{"compound": "Nb2SiC", "space_group": "P63/mmc", "method": "SCAN", "ΔH_f [eV atom⁻¹]": -0.6}
{"compound": "Cs2HfF4Br2", "space_group": "C2/m", "method": "rSCAN", "remark": "doubtful: it includes the strain energy of another functional's geometry", "ΔH_f [eV atom⁻¹]": -3.1}
{"compound": "magnesium zinc carbide MgZnC3", "space_group": "P2/m", "system": "1/1 SL", "method": "PET-OMat-S (machine-learned potential)", "ΔH_f [eV atom⁻¹]": 0.3}
{"compound": "FeCoPt2", "space_group": "Pmm2", "method": "PET-OMat-S (machine-learned potential)", "ΔH_f [eV atom⁻¹]": -0.2}